| crystal | system | functional | remark | C 1s binding energy (referenced to the vacuum level of the adsorbate-free surface, calibrated to one measured line) [eV] |
|---|---|---|---|---|
| HfO2 (amorphous, 6.7 surface OH per nm²) | C atom (in C12H29N3Ta; bonded to 2 H, N and C; one of 4 alike) of the adsorbed product of the step O-H* + Ta(NtBu)(NEt2)3 → O-Ta(NtBu)(NEt2)2* + HNEt2, surface coverage 0.84 nm⁻² | HSE06 ΔSCF on r2SCAN+rVV10 geometries | its lab check passed, but had no case like this; one small patch, and a learned potential made the glass; the product may have lower forms | 290.03 |